Ga4PSb3 (Amm2, orthorhombic) by GGA-PBE -> density 5.073 g/cm³, mean distance to the nearest neighbour 2.547 Å, lattice constant a 4.273 Å, lattice constant b 8.550 Å, lattice constant c 12.10 Å, mean distance from the P site to its 4 nearest neighbours 2.493 Å
B2 LaMg (Pm-3m) by PET-OMAD-S (machine-learned potential) (remark: without LO-TO splitting) -> highest zone-center phonon frequency 191 cm-1